PBE run on RuO2 [P42/mnm] finished: density of states N(E) averaged over approximately E_F ± 0.2 eV = 0.585 states/eV per atom
PW91 run on InBAs2 [R3m], with the lattice vectors of InBP2 finished: density of states N(E) averaged over approximately E_F ± 0.2 eV = 0.112 states/eV per atom
PBE+D3(BJ) run on MoReSe4 [P-6m2], at 1.5 gigapascals finished: density of states N(E) averaged over approximately E_F ± 0.2 eV = 0.521 states/eV per atom
LDA run on CuO, atomically thin sheet, uniaxial strain ε_yy = +1.2%, y in-plane and ⊥ shortest lattice vector finished: density of states N(E) averaged over approximately E_F ± 0.2 eV = 0.453 states/eV per atom, 2D uniaxial stress σ (positive in tension) = 1.032 N/m